Computed values

Formula	Space group	Case	Theory	Remark	Formation enthalpy [eV]
YScAuAg	F-43m	neutral Sc vacancy, 32-atom cell, from the pure elements	SevenNet-l3i5 (machine-learned potential)	-	1.34
VCr4Al	F-43m	neutral V vacancy, 24-atom cell, from the pure elements	r2SCAN+rVV10	-	5.10
Sr4AuN2I	No. 166	neutral gold-on-iodine antisite (AuI), supercell size: 32 atoms, reference: pure elements	r2SCAN+D3(BJ)	doubtful: it includes the strain energy of another functional's geometry	2.87
CaInN	No. 129	neutral vacancy on the calcium sublattice (VCa), supercell size: 24 atoms, reference: pure elements	r2SCAN+D3(BJ)	-	5.67
ZrVO4	C2/m	neutral Zr vacancy, 36-atom cell, from the pure elements	HSE06 hybrid DFT	doubtful: two programs disagree under PBEsol	10.68
InGa7P2As6	No. 35	neutral vacancy on the arsenic sublattice (VAs) (site 2 of 3), supercell size: 32 atoms, reference: pure elements	optB88-vdW	doubtful: it includes the strain energy of another functional's geometry	2.02
LaRhNiSnAs	No. 129	neutral vacancy on the arsenic sublattice (VAs), supercell size: 30 atoms, reference: pure elements	r2SCAN meta-GGA	-	3.66
HgZnSSe	Pm	neutral S-on-Se antisite (next to 3 Hg and 1 Zn), 32-atom cell, from the pure elements	DFT (PBEsol)	-	-0.18